First-principles data

Compound & Symmetry & System & Functional & Result \\
\hline
Heusler AlCo$_{2}$Nb & No. 225 & - & WC & volume 12.9 Å³ per atom \\
Ti$_{2}$SeS & No. 187 & 2 + 2 superlattice & r²SCAN & volume 16.0 Å³ per atom \\
CsScO2 & R-3m & - & HISS & hole mass (harmonic mean over directions) 0.991 m_e \\
Ga2TeSSe & Cc & - & r²SCAN & volume 28.9 Å³ per atom \\